{"compound": "monoclinic InGaZnO4", "space_group": "P2/m", "system": "nitrogen-tungsten pair (N_O–W_In), Ga and Zn ordered in rows, charge +1, spin 1/2, on the In site with 6 O at a mean 2.19 Å and the O site with 1 Ga and 3 In at a mean 2.15 Å, about Cs symmetry, nucleus: Zn with 4 O at 1.96 to 2.02 Å, 3.64 Å from the atom with the most spin, mean of 2 alike", "method": "HSE06", "remark": "sensitive to the k-mesh; the isotropic part lacks core polarization", "⁶⁷Zn HFC tensor eigenvalue of least magnitude [MHz]": 3.35, "⁶⁷Zn HFC tensor eigenvalue of intermediate magnitude [MHz]": 3.38, "largest-magnitude principal value of the ⁶⁷Zn hyperfine tensor [MHz]": 4.13}
{"compound": "alpha-Al2O3", "space_group": "R-3c", "system": "magnesium-zinc pair (Mg_Al–Zn_Al), charge 0, spin 1, about C1 symmetry, nucleus: Zn with 6 O at 1.92 to 2.24 Å, part of the defect, 2.24 Å from the atom with the most spin", "method": "HSE06", "remark": "the isotropic part lacks core polarization", "⁶⁷Zn HFC tensor eigenvalue of least magnitude [MHz]": -46.3, "⁶⁷Zn HFC tensor eigenvalue of intermediate magnitude [MHz]": -53.2, "largest-magnitude principal value of the ⁶⁷Zn hyperfine tensor [MHz]": -65.8}
{"compound": "ZnO", "system": "lithium-lithium pair (Li_Zn–Li_Zn), charge -1, spin 1/2, about C1 symmetry, nucleus: Zn with 4 O at 1.95 to 1.98 Å, 1.98 Å from the atom with the most spin", "method": "HSE06", "remark": "the isotropic part lacks core polarization", "⁶⁷Zn HFC tensor eigenvalue of least magnitude [MHz]": -17.5, "⁶⁷Zn HFC tensor eigenvalue of intermediate magnitude [MHz]": -18.7, "largest-magnitude principal value of the ⁶⁷Zn hyperfine tensor [MHz]": -23.9}
{"compound": "rutile SnO2", "space_group": "P42/mnm", "system": "niobium-zinc pair (Nb_Sn–Zn_Sn), charge 0, spin 1/2, about Cs symmetry, nucleus: Zn with 5 O at 2.00 to 2.27 Å, part of the defect, 2.27 Å from the atom with the most spin", "method": "HSE06", "remark": "the isotropic part lacks core polarization", "⁶⁷Zn HFC tensor eigenvalue of least magnitude [MHz]": -4.68, "⁶⁷Zn HFC tensor eigenvalue of intermediate magnitude [MHz]": -5.04, "largest-magnitude principal value of the ⁶⁷Zn hyperfine tensor [MHz]": -5.42}